HSE06 predicts that tetragonal CaMnO2 (calcium manganese oxide) (space group I-42d, No. 122) has a calculated band gap of 2.82 eV.